DFT results

According to B3LYP-D4/C-PCM with no outer waters, aqueous [Ir(C3H4N2)(OH)(H2O)4]²⁺ (octahedral, singlet, ligand bound by 1 ring N, protonated at ring N; ligand, in any protonation state: pyrazole) has an O-H bond distance (most positive H) of 0.975 Å, a zero-point energy of 501.5 kJ mol⁻¹ and a CN of Ir of 6. At the B3LYP-D4/C-PCM with no outer waters level, aqueous-phase [Co(C2H7NO)2(H2O)2]3+ (octahedral, singlet, ligand bound by 2 alcohol OH and 2 amine N, protonated at coordinated alcohol O ×2; ligand, in any protonation state: ethanolamine) shows an O-H bond distance (most positive H) of 0.975 Å, a zero-point energy of 684.9 kJ mol⁻¹ and a CN of Co of 6. At the B3LYP-D4/C-PCM with no outer waters level, CaBr(H2O)6⁺ (aq) (seven-coordinate capped octahedral, singlet) shows an O-H bond distance (most positive H) of 0.969 Å, a zero-point energy of 370.9 kJ mol⁻¹ and a CN of Ca of 7. At the B3LYP-D4/C-PCM with no outer waters level, the aqueous species Ge(C2O4)2(OH)2²⁻ (octahedral, singlet, ligand bound by 4 carboxyl O; ligand, in any protonation state: oxalate) shows an O-H bond distance (most positive H) of 0.969 Å, a zero-point energy of 213.0 kJ mol⁻¹ and a CN of Ge of 6. According to B3LYP-D4/C-PCM with no outer waters, [Fe(C6H4O2)(OH)(H2O)2]− in water (distorted trigonal bipyramidal, quintet, ligand bound by 2 phenolic O; ligand, in any protonation state: catecholate) has an O-H bond distance (most positive H) of 0.971 Å, a zero-point energy of 381.0 kJ mol⁻¹ and a CN of Fe of 5. According to B3LYP-D4/C-PCM with no outer waters, aqueous-phase [Bi(C2H3N3)2(H2O)6]3+ (square antiprismatic, singlet, ligand bound by 2 ring N, protonated at ring N ×2; ligand, in any protonation state: 1,2,4-triazole) has an O-H bond distance (most positive H) of 0.972 Å, a zero-point energy of 705.3 kJ mol⁻¹ and a CN of Bi of 8. At the B3LYP-D4/C-PCM with no outer waters level, [Ge(C6H4NO2)(OH)4]− in water (octahedral, singlet, ligand bound by 1 carboxyl O and 1 ring N; ligand, in any protonation state: picolinate) shows an O-H bond distance (most positive H) of 0.968 Å, a zero-point energy of 387.2 kJ mol⁻¹ and a CN of Ge of 6. According to B3LYP-D4/C-PCM with no outer waters, aqueous [Sb(H3SiO4)(OH)2] (trigonal pyramidal, singlet, ligand bound by 1 O, protonated at O ×3; ligand, in any protonation state: silicate) has an O-H bond distance (most positive H) of 0.969 Å, a zero-point energy of 194.8 kJ mol⁻¹ and a CN of Sb of 3. According to B3LYP-D4/C-PCM with no outer waters, the neutral complex [Sc(C2O4)(OH)(H2O)4] in water (pentagonal bipyramidal, singlet, ligand bound by 2 carboxyl O; ligand, in any protonation state: oxalate) has an O-H bond distance (most positive H) of 0.970 Å, a zero-point energy of 355.4 kJ mol⁻¹ and a CN of Sc of 7. According to B3LYP-D4/C-PCM with no outer waters, aqueous [Fe(C6H5O7)(OH)(H2O)2]²⁻ (octahedral, quintet, ligand bound by 1 alcohol OH and 2 carboxyl O, protonated at coordinated alcohol O; ligand, in any protonation state: citrate) has an O-H bond distance (most positive H) of 0.970 Å, a zero-point energy of 463.0 kJ mol⁻¹ and a CN of Fe of 6. According to B3LYP-D4/C-PCM with no outer waters, the neutral complex [Nb(C6H4O2)(C6H5O2)(OH)2(H2O)] in water (distorted octahedral, singlet, ligand bound by 3 phenolic O, protonated at phenolic O; ligand, in any protonation state: catecholate) has an O-H bond distance (most positive H) of 0.971 Å, a zero-point energy of 622.4 kJ mol⁻¹ and a CN of Nb of 6. According to B3LYP-D4/C-PCM with no outer waters, [As(C3H2O4)(OH)2]− in water (seesaw, singlet, ligand bound by 2 carboxyl O; ligand, in any protonation state: malonate) has an O-H bond distance (most positive H) of 0.974 Å, a zero-point energy of 212.3 kJ mol⁻¹ and a CN of As of 4. At the B3LYP-D4/C-PCM with no outer waters level, [Ba(C2O4)(OH)(H2O)6]− in water (distorted dodecahedral, singlet, ligand bound by 1 carboxyl O; ligand, in any protonation state: oxalate) shows an O-H bond distance (most positive H) of 0.970 Å, a zero-point energy of 468.3 kJ mol⁻¹ and a CN of Ba of 8. According to B3LYP-D4/C-PCM with no outer waters, the aqueous species Au(C10H13N2O8)(OH)³⁻ (linear, singlet, ligand bound by 1 carboxyl O, protonated at amine N; ligand, in any protonation state: ethylenediaminetetraacetate) has an O-H bond distance (most positive H) of 0.969 Å, a zero-point energy of 682.5 kJ mol⁻¹ and a CN of Au of 2.